r2SCAN+rVV10 gives a surface Si atom (bonded to 3 Co and Si, and to O of the adsorbate; 0.1 Å above the adsorbate-free surface's top heavy atom) beside intact adsorbed Co(CO)3(NO) on clean CoSi<sub>2</sub>(111) surface with Si–Co–Si trilayer termination (surface concentration Γ = 0.91 nm⁻²) (remark: at best metastable, as a reacted form is lower) a shortest bond length Si-Co of 2.25 Å, a longest bond length Si-Co of 2.34 Å, a bond length Si-Si of 2.56 Å and a bond length Si-O (to the adsorbate) of 1.76 Å.